Simulation summary

| Compound | System | Theory | Remark | Result |
|---|---|---|---|---|
| Si(110), with one H on each top Si atom | ordered monolayer of the alkyne C6H10 (Si-H* + R-C≡CH → Si-CH=CHR*, R = butyl), 3.19 molecules per nm², 2 per cell | r2SCAN+rVV10 on rev-vdW-DF2 geometries | not checked against measurements | SAM formation energy per molecule vs the unfunctionalized surface and gas-phase precursor (negative if exothermic) -2.38 eV |
| bare NiAl(110) | ordered monolayer of the phosphonic acid C10H6F17O3P (R-PO(OH)2 → RPO3* + H2, R = 1H,1H,2H,2H-perfluorodecyl), 2.89 molecules per nm², 1 per cell | rev-vdW-DF2 | not checked against measurements | SAM formation energy per molecule vs the unfunctionalized surface and gas-phase precursor (negative if exothermic) -2.83 eV; grafting energy per unit area from the vapour onto the ungrafted surface (negative = favourable) -8.2 eV/nm²; bare-substrate work function 4.92 eV |
| bare tetragonal SrTiO3(001), TiO2-ended | ordered monolayer of the sulfonic acid C4H10O3S (R-SO3H → RSO3* + H*, R = butyl, H* on a surface anion), 3.3 molecules per square nanometre, with 1 in the computational cell | optB88-vdW on rev-vdW-DF2 geometries | not checked against measurements | SAM formation energy per molecule vs the unfunctionalized surface and gas-phase precursor (negative if exothermic) -3.29 eV |
| adsorbate-free Au(111) surface | ordered monolayer of the sulfonic acid C12H26O3S (R-SO3H → RSO3* + ½ H2, R = dodecyl), 3.92 molecules per square nanometre, with 2 in the computational cell | r2SCAN+rVV10 on rev-vdW-DF2 geometries | not checked against measurements; without the herringbone reconstruction | SAM formation energy per molecule vs the unfunctionalized surface and gas-phase precursor (negative if exothermic) -1.16 eV; bare-substrate work function 5.30 eV |
| adsorbate-free Ru(10-10) surface | ordered monolayer of the amine C4H11N (R-NH2 → RNH2*, R = butyl), 3.49 molecules per square nanometre, with 2 in the computational cell | rev-vdW-DF2 | not checked against measurements | SAM formation energy per molecule vs the unfunctionalized surface and gas-phase precursor (negative if exothermic) -1.59 eV; grafting energy per unit area from the vapour onto the ungrafted surface (negative = favourable) -5.6 eV/nm²; bare-substrate work function 5.08 eV |
| adsorbate-free Pd(111) surface | ordered monolayer of the phosphonic acid C12H27O3P (R-PO(OH)2 → RPO3H* + ½ H2, R = dodecyl), 4.36 molecules per square nanometre, with 2 in the computational cell | BEEF-vdW on rev-vdW-DF2 geometries | not checked against measurements; r2SCAN+rVV10's magnetism here may be an artefact; without spin, though the layer may be magnetic | SAM formation energy per molecule vs the unfunctionalized surface and gas-phase precursor (negative if exothermic) -1.06 eV |
| adsorbate-free Ta(110) surface | ordered monolayer of the phosphonic acid C2H7O3P (R-PO(OH)2 → RPO3H* + ½ H2, R = ethyl), 4.35 molecules per square nanometre, with 1 in the computational cell | optB88-vdW on rev-vdW-DF2 geometries | not checked against measurements | SAM formation energy per molecule vs the unfunctionalized surface and gas-phase precursor (negative if exothermic) -3.37 eV |
| unfunctionalized RuAl(110) | ordered monolayer of the phosphonic acid C6H2F5O3P (R-PO(OH)2 → RPO3H* + ½ H2, R = pentafluorophenyl), 2.66 molecules per square nanometre, with 1 in the computational cell | rev-vdW-DF2 | not checked against measurements; r2SCAN+rVV10's magnetism here may be an artefact | SAM formation energy per molecule vs the unfunctionalized surface and gas-phase precursor (negative if exothermic) -2.11 eV; grafting energy per unit area from the vapour onto the ungrafted surface (negative = favourable) -5.6 eV/nm²; bare-substrate work function 4.95 eV |
| adsorbate-free Rh(111) surface | ordered monolayer of the phosphonic acid C12H11O3P (R-PO(OH)2 → RPO3H* + ½ H2, R = biphenyl-4-yl), 4.02 molecules per square nanometre, with 2 in the computational cell | optB88-vdW on rev-vdW-DF2 geometries | not checked against measurements | SAM formation energy per molecule vs the unfunctionalized surface and gas-phase precursor (negative if exothermic) -2.67 eV |
| uncoated wurtzite-phase ZnO (10-10) | ordered monolayer of the phosphonic acid C6H6F9O3P (R-PO(OH)2 → RPO3H* + H*, R = 1H,1H,2H,2H-perfluorohexyl, H* on a surface anion), 2.39 molecules per square nanometre, with 2 in the computational cell | BEEF-vdW on rev-vdW-DF2 geometries | not checked against measurements | SAM formation energy per molecule vs the unfunctionalized surface and gas-phase precursor (negative if exothermic) -3.43 eV |
| bare GaN(10-10) | ordered monolayer of the carboxylic acid C8H8O2 (R-COOH → RCOO* + H*, R = benzyl, H* on a surface anion), 4.06 molecules per nm², 2 per cell | BEEF-vdW on rev-vdW-DF2 geometries | not checked against measurements | SAM formation energy per molecule vs the unfunctionalized surface and gas-phase precursor (negative if exothermic) -3.17 eV |
| bare TiN(100) | ordered monolayer of the alcohol C12H26O (R-OH → RO* + ½ H2, R = dodecyl), 4.48 molecules per nm², 2 per cell | optB88-vdW on rev-vdW-DF2 geometries | not checked against measurements | SAM formation energy per molecule vs the unfunctionalized surface and gas-phase precursor (negative if exothermic) -2.77 eV |